DFT results

reaction Mo(acac)* → Mo* + acac* on Mo(110), acac: acetylacetonate / harmonic transition-state theory on rev-vdW-DF2 (remark: this method missed its lab check on barriers; the barrier may be far too high, as the path may not begin at the reactant's lowest pose) / log10 of the rate constant of the forward reaction in s⁻¹ at 200 °C: 6.4 / log10 of the rate constant of the forward reaction in s⁻¹ at 300 °C: 7.5 / log10 of the rate constant of the forward reaction in s⁻¹ at 400 °C: 8.2 / base-10 logarithm of the per-site reverse rate constant in s⁻¹ at 300 °C and unit coverages: 5.9
SiF$_{2}$CH$_{3}$(ads) → SiFCH$_{3}$(ads) + F(ads) on Si-terminated NiSi$_{2}$(111) / harmonic transition-state theory on RPBE//rev-vdW-DF2 / log10 of the rate constant of the forward reaction in s⁻¹ at 200 °C: 0.8 / log10 of the rate constant of the forward reaction in s⁻¹ at 300 °C: 2.8 / log10 of the rate constant of the forward reaction in s⁻¹ at 400 °C: 4.2 / base-10 logarithm of the per-site reverse rate constant in s⁻¹ at 300 °C and unit coverages: 5.7